Computed values

Within HSE06 on r2SCAN geometries, the recoil ejection of F from the surface of fluorinated bixbyite In2O3(111), with 3.4 bridging F per nm² (kick 50° from the outward normal at a random open azimuth to the F atom, which has 2 F-In bonds to the surface and is outermost, 1.78 nm² cell at 0 K) (remark: not checked against measurements) is found to have a rigid dissociation energy for loss of neutral F (no atoms relaxed) of 5.11 eV.
Within r2SCAN+rVV10 on r2SCAN geometries, the recoil ejection of AlH from the surface of initially bare Al(111), then modified (added H: 3.6 per nm²) (kick along the outward normal to the group AlH as a whole, which has 6 Al-Al bonds to the surface and whose Al lies 1.61 Å below the highest atom, 0.83 nm² cell at 0 K) (remark: the same calculation in r2SCAN missed its lab check on differences between elements' cohesive energies) is found to have an unrelaxed removal energy of neutral AlH (all atoms fixed) of 3.34 eV.
Within RPBE on r2SCAN geometries, the recoil ejection of S from the surface of pristine Mo(110) after an uptake of 1.2 S atoms nm⁻² (kick along the outward normal to the S atom, which has 4 S-Mo bonds to the surface and is outermost, 0.84 nm² cell at 0 K) (remark: the same calculation in r2SCAN missed its lab check on differences between elements' cohesive energies) is found to have a rigid dissociation energy for loss of neutral S (no atoms relaxed) of 5.76 eV.
Within PBEsol on r2SCAN geometries, the recoil ejection of Cl from the surface of monolayer of MoS2, then modified (added Cl: 2.9 per nm²) (kick along the outward normal to the Cl atom, which has 1 Cl-Mo bond to the surface and is outermost, 1.40 nm² cell at 0 K) (remark: not checked against measurements) is found to have a rigid dissociation energy for loss of neutral Cl (no atoms relaxed) of 3.62 eV.
The recoil ejection of H2O from the surface of rearranged form of bare monoclinic HfO2(001), then modified (added HCl: 11.4 per nm²) (kick along the outward normal to the group H2O as a whole, which has 1 O-Hf bond to the surface and whose O lies 2.31 Å below the highest atom, 1.06 nm² cell at 0 K) was studied in r2SCAN+rVV10 on r2SCAN geometries (remark: not checked against measurements), where its unrelaxed removal energy of neutral H2O (all atoms fixed) equals 1.96 eV.
The recoil ejection of Cl from the surface of hydroxylated α-Al2O3(0001), with 15.3 bridging OH per nm², then modified (OH replaced by Cl: 0.7 per nm²) (kick along the outward normal to the Cl atom, which has 1 Cl-Al bond to the surface and is outermost, 1.37 nm² cell at 0 K) was studied in PBEsol on r2SCAN geometries (remark: not checked against measurements), where its rigid dissociation energy for loss of neutral Cl (no atoms relaxed) equals 5.43 eV.
The recoil ejection of SiO from the surface of Si0.5Ge0.5(100) (2×1), H-capped on every dimer atom, with 0.8 nm⁻² of extra O added (kick along the outward normal to the group SiO as a whole with ligands that it shared with its neighbours, which has 3 Si-Ge and 1 O-Si bonds to the surface and whose Si lies 2.83 Å below the highest atom, 1.22 nm² cell at 0 K) was studied in HSE06 on r2SCAN geometries (remark: not checked against measurements), where its unrelaxed removal energy of neutral SiO (all atoms fixed) equals 7.63 eV.
Within PBEsol on r2SCAN geometries, the recoil ejection of Cl from the surface of initially bare amorphous InGaZnO4, then with 1.7 HCl per nm² added (kick along the outward normal to the Cl atom, which has 1 Cl-Ga bond to the surface and lies 0.61 Å below the highest atom, 1.16 nm² cell at 0 K) (remark: not checked against measurements; a learned potential made the glass) is found to have a rigid dissociation energy for loss of neutral Cl (no atoms relaxed) of 4.44 eV.
The recoil ejection of OSiF3 from the surface of α-cristobalite SiO2(101) with 4.9 F per nm², then modified (O replaced by 2 F: 3.7 per nm²) (kick along the outward normal to the group OSiF3 as a whole, which has 1 O-Si bond to the surface and whose O lies 2.54 Å below the highest atom, 1.63 nm² cell at 0 K) was studied in RPBE on r2SCAN geometries (remark: not checked against measurements), where its unrelaxed removal energy of neutral OSiF3 (all atoms fixed) equals 5.62 eV.
Within HSE06 on r2SCAN geometries, the recoil ejection of Br from the surface of pristine Ge(100) in the p(2×2) buckled-dimer reconstruction after an uptake of 6.3 Br atoms nm⁻² (kick along the outward normal to the Br atom, which has 1 Br-Ge bond to the surface and is outermost, 1.28 nm² cell at 0 K) (remark: the same calculation in r2SCAN missed its lab check on differences between elements' cohesive energies) is found to have a rigid dissociation energy for loss of neutral Br (no atoms relaxed) of 3.06 eV.
The recoil ejection of Cl from the surface of pristine Cu(111) after an uptake of 9.1 Cl atoms nm⁻² (kick along the outward normal to the Cl atom, which has 3 Cl-Cu bonds to the surface and is outermost, 0.66 nm² cell at 0 K) was studied in r2SCAN+rVV10 on r2SCAN geometries (remark: the same calculation in r2SCAN missed its lab check on differences between elements' cohesive energies), where its rigid dissociation energy for loss of neutral Cl (no atoms relaxed) equals 2.89 eV.
The recoil ejection of Mg from the surface of pristine (100) facet of MgO (kick 50° from the outward normal at a random open azimuth to the Mg atom, which has 5 Mg-O bonds to the surface and lies 0.04 Å below the highest atom, 1.41 nm² cell at 0 K) was studied in RPBE on r2SCAN geometries (remark: not checked against measurements), where its rigid dissociation energy for loss of neutral Mg (no atoms relaxed) equals 9.47 eV.
The recoil ejection of SiH from the surface of (100)-oriented Si slab with a 2×1 reconstruction and every dimer atom singly terminated by H (kick 50° from the outward normal at a random open azimuth to the group SiH as a whole, which has 3 Si-Si bonds to the surface and whose Si lies 1.39 Å below the highest atom, 1.18 nm² cell at 0 K) was studied in r2SCAN+rVV10 on r2SCAN geometries (remark: the same calculation in r2SCAN missed its lab check on differences between elements' cohesive energies), where its unrelaxed removal energy of neutral SiH (all atoms fixed) equals 7.25 eV.